First-principles data

We ran GGA-PBEsol on Sr8Pd (No. 225) and found that its mean linear thermal expansion at 300 K in the full quasi-harmonic approximation by PBEsol is 20.2 10⁻⁶/K and its share of the positive part of the expansion at 300 K that modes with a negative Grüneisen parameter cancel, by PBEsol is 0.00 %.